At the r2SCAN+rVV10 level, rhombohedral ordered CdTe$_{0.25}$Se$_{0.75}$ [R3m] shows a distance to the next valence band of 0.00 eV. At the DFT-r2SCAN level, CaAl2SiO6 [C2/c] shows a distance to the next valence band of 0.09 eV. According to r2SCAN+rVV10, monoclinic C$_5$H$_7$Cl$_3$N$_2$O [P2$_1$/c] has a distance to the next valence band of 0.00 eV. At the DFT-r2SCAN level, Li2PbTeO6 [R3] shows a distance to the next valence band of 0.02 eV.